DFT results

Ag7Cu in P4/mmm
functional: HSE06
calculated electronic band gap: 0.00 eV